We ran PBEsol on the (100) surface of o-HfO₂ (Pca2₁, No. 29) (5.2 Å slab) and found that its electron affinity χ is 1.8 eV. As measured, HfO2 (phase not stated) has an electron affinity of 2.5 eV.
We ran PBE on the (010) surface of HfSi₄Ti (Amm2, No. 38) (3.6 Å slab) and found that its surface energy is 1.9 J m⁻².
We ran HSE06@PBE on a sheet of Bi4Se5Te (C2/m) (1 layer) and found that its calculated Eg is 1.4 eV.
We ran r²SCAN on Te_As (site 2 of 7) in As₇Ga₂In₆P (Pm, No. 6) (1/14 substitution) (remark: doubtful) and found that its energy of substitution is 0.7 eV.